Within r2SCAN+rVV10, ammonium trifluoroberyllate [P2_1/c] is found to have a Psp of 0.0 μC/cm2.

Within r²SCAN, AgBi2SbO6 [R3] is found to have a Psp of 96.5 μC/cm2, a ferroelectric switching barrier (upper bound) of 126 meV per atom, a polar double-well depth (upper bound) of 8.8 meV per atom, an upper limit of the intrinsic coercive field of 55.4 MV/cm and an excess energy of the non-polar reference phase over the polar crystal of 8.8 meV per atom.

MgZnSeS [P3m1] was studied in r²SCAN, where its Psp equals 58.6 μC/cm2, its ferroelectric switching barrier (upper bound) equals 135 meV per atom, its polar double-well depth (upper bound) equals 135 meV per atom, its upper limit of the intrinsic coercive field equals 40.6 MV/cm and its excess energy of the non-polar reference phase over the polar crystal equals 135 meV per atom.

Within r²SCAN, the barium titanium oxide Ba4Ti3O10 [Fmm2] is found to have a Psp of 30.8 μC/cm2, a ferroelectric switching barrier (upper bound) of 3.9 meV per atom, a polar double-well depth (upper bound) of 3.9 meV per atom, an upper limit of the intrinsic coercive field of 2.2 MV/cm and an excess energy of the non-polar reference phase over the polar crystal of 3.9 meV per atom.

Within r²SCAN, the strontium niobium oxide Sr6Nb2O11 [P1] is found to have a Psp of 9.4 μC/cm2, a ferroelectric switching barrier (upper bound) of 36.9 meV per atom, a polar double-well depth (upper bound) of -0.3 meV per atom, an upper limit of the intrinsic coercive field of 167 MV/cm and an excess energy of the non-polar reference phase over the polar crystal of -0.3 meV per atom.

Within r²SCAN, the lead zirconium titanium oxide Pb3Zr2TiO9 [Cm] is found to have a Psp of 82.5 μC/cm2, a ferroelectric switching barrier (upper bound) of 46.8 meV per atom, a polar double-well depth (upper bound) of 46.8 meV per atom, an upper limit of the intrinsic coercive field of 11.9 MV/cm and an excess energy of the non-polar reference phase over the polar crystal of 46.8 meV per atom.

Ba5OS4 [I4] was studied in r2SCAN+rVV10, where its Psp equals 9.0 μC/cm2, its ferroelectric switching barrier (upper bound) equals 9.3 meV per atom, its polar double-well depth (upper bound) equals 9.3 meV per atom, its upper limit of the intrinsic coercive field equals 8.4 MV/cm and its excess energy of the non-polar reference phase over the polar crystal equals 9.3 meV per atom.

K2CuP4O12 [Cc] was studied in r²SCAN, where its Psp equals 2.0 μC/cm2, its ferroelectric switching barrier (upper bound) equals 11.7 meV per atom, its polar double-well depth (upper bound) equals 11.7 meV per atom, its upper limit of the intrinsic coercive field equals 118 MV/cm and its excess energy of the non-polar reference phase over the polar crystal equals 11.7 meV per atom.